First-principles data

| crystal | space group | functional | remark | highest zone-center phonon [cm-1] |
|---|---|---|---|---|
| SnZr<sub>2</sub> | No. 194 | PET-OMat-S (machine-learned potential) | without LO-TO splitting | 212 |